With PBEsol, we obtain for the (10-10) surface of Mg5Y in R32 (8.0 Å film) a mean density of states in a window of roughly ±0.2 eV centred on EF of 0.790 states/eV per atom.

Calculations on Y₂Rh₃Au in R-3m, rhombohedral with HISS yield a mean density of states in a window of roughly ±0.4 eV centred on EF of 0.590 states/eV per atom.

With HSE06, we obtain for CsPS3 in Immm a theoretical largest energy gap near the Fermi level of 3.043 eV and a theoretical energy gap between occupied and unoccupied states of 3.043 eV.

With HSE06, we obtain for Re incorporated on the Ga sublattice (ReGa) in 2H-GaP (25% Re doping) a theoretical energy gap between occupied and unoccupied states of 0.000 eV.

With r2SCAN+D3(BJ), we obtain for a neutral missing Hf atom (VHf) (site 1 of 2) in Hf₂SnS₄Se₂ in Cm, monoclinic (27-atom supercell) an average outward movement of the atoms coordinating the defect site of -0.151 angstrom and a largest displacement magnitude among host-lattice atoms of 0.850 angstrom.

Calculations on Y2FeAl6 in Fm-3m with WC (remark: doubtful) yield a mean density of states in a window of roughly ±0.4 eV centred on EF of 0.510 states/eV per atom, a spin polarization near the Fermi level of -23.44 % and a maximum local spin moment of 0.836 μ_B.

Calculations on Hf₄InBi in Cmmm, orthorhombic with vdW-DF3-opt1 yield a mean density of states in a window of roughly ±0.4 eV centred on EF of 0.711 states/eV per atom.

With PBEsol, we obtain for Fe6Co in I4/mmm a mean density of states in a window of roughly ±0.2 eV centred on EF of 0.809 states/eV per atom, a spin polarization near the Fermi level of 33.61 % and a maximum local spin moment of 2.589 μ_B.

Calculations on Rb substituting for Cs in Cs2ThCl6 in Fm-3m (1 in 8) with OFR2 (remark: doubtful: it includes the strain energy of another functional's geometry) yield a substitution energy of 0.29 eV.

Calculations on neutral Sc on the Ga site (ScGa) (next to 2 Co, 7 Ga and 2 Sc) in Sc₂CoNiGa₁₀ in P4/mmm, tetragonal (28-atom supercell) with PBEsol yield a mean density of states in a window of roughly ±0.4 eV centred on EF of 0.362 states/eV per atom.

Calculations on Sc₄TiO₄Se₄ in C2/m, monoclinic with r2SCAN yield a ΔEf of -2.75 eV/atom.

With HSE06, we obtain for GeSiO₄ in P222₁, orthorhombic a lattice parameter a of 5.033 angstrom, a b-axis lattice constant of 7.525 angstrom and a c-axis lattice parameter of 4.993 angstrom.